Computed values

β-NaFeO2-type magnesium silicon nitride; r²SCAN; enthalpy of formation -1.4 eV/atom
Ti15SiO32 in P1; a learned potential, on slabs that it relaxed and DFT didn't; average surface energy of the equilibrium crystal shape from slabs relaxed with a machine-learned potential rather than DFT 1.30 J m⁻²; relative area of the predominant {hkl} family on the equilibrium crystal shape (ECS), from MLIP-optimized slabs without DFT reoptimization 16 %; equilibrium morphology flatness from MLFF-optimised slabs without DFT re-optimisation 1.15; equilibrium morphology elongation (slabs optimised with an ML potential, not with DFT) 1.12; equilibrium morphology sphericity (slabs optimised by ML potential, not by DFT) 0.928
V-phase Ni4Ti4Si7; r²SCAN; shear elastic modulus 112 GPa; E 279 GPa
Li3Sc(BO3)2 in P21/c; r²SCAN; negative of the relaxation volume of the lowest-energy Li vacancy -3.5 Å3; change in total magnetization of the cell upon extraction of one lithium atom 0.92 Bohr magnetons
WYB4(2 1 1) in Pbam; r2SCAN+rVV10; surface energy σ 2.8 J m⁻²
Cr3TeI7 in P3m1; r2SCAN+rVV10; magnetization M 0.8 μB/atom
BeCd2O3 in Cmc2_1; r2SCANh; computed smallest direct gap 2.22 eV; computed band gap including spin-orbit coupling 1.96 eV; D_calc 6.52 g/cc; decomposition energy ΔE_d (compound minus competing phases) 83 meV per atom
IrFe4 in R-3m; r²SCAN; maximum on-site magnetic moment 2.97 Bohr magnetons; J_s 2.27 T; magnitude of the spin polarization at the Fermi level 20 %; ferromagnetic stabilization energy relative to the lowest competing magnetic order 119 meV per magnetic atom